DFT results

crystal  symmetry  method  magnetic moment per atom [Bohr magnetons per atom]
B3F12KNa2  No. 21  r²SCAN+rVV10  0.0
La2AlSi  Amm2  DFT (PBEsol)  0.0
BiHgS4Sb  No. 8  r²SCAN+rVV10  0.0
Ca2Hg3Mg3Sb  No. 193  r2SCAN meta-GGA  0.0